Task: estimate the ωB97M-V/SMD//B3LYP-D4 with no outer waters result for aqueous [Cr(C6H5N3)(OH)(H2O)4]²⁺ (octahedral, quartet, ligand bound by 1 ring N, protonated at ring N; ligand, in any protonation state: benzotriazole).
Answer: Wiberg bond order from Cr to the ligand's ring N 0.39, Wiberg bond order from Cr to hydroxide 0.71, lowest Wiberg bond order from Cr to water 0.25 and highest Wiberg bond order from Cr to water 0.33

Task: estimate the ωB97M-V/SMD//B3LYP-D4 with no outer waters result for the triply charged cation [Cr(C3H4N2)(H2O)5]³⁺ in water (octahedral, quartet, ligand bound by 1 ring N, protonated at ring N; ligand, in any protonation state: imidazole).
Answer: Wiberg bond order from Cr to the ligand's ring N 0.47, lowest Wiberg bond order from Cr to water 0.31 and highest Wiberg bond order from Cr to water 0.36